First-principles data

otherwise hydrogen-terminated Si(001) 2x1 surface, reaction AsH2* + H* → AsH* + H2(g) (elimination from an adsorbed fragment; the group's H leaves with the other site's H, and its As atom bonds to that site) at the two atoms of one dimer (Si-AsH2 and Si-H), A = 2.36 nm² per surface cell | r2SCAN+rVV10 (remark: a structure isn't fully relaxed) | zero-point correction to the activation barrier -0.11 eV
α-cristobalite SiO2(101) with 4.9 single silanols per nm², reaction O-SiH3* + O3 → O-SiH2(OOOH)* (oxidant's insertion; following O-H* + SiH3(NiPr2) → O-SiH3* + HNiPr2; the grafted Si is bonded to one O of the surface), 1.63 nm² cell | r2SCAN+rVV10 | zero-point energy correction to the activation energy from the adsorbed state -0.10 eV | zero-point vibrational energy (ZPVE) correction to the TS energy, relative to the separated reactants -0.07 eV | zero-point vibrational contribution to ΔE$_{ads}$ in the pre-reaction state 0.02 eV | zero-point energy correction to the reaction energy from the separated reactants to the product 0.20 eV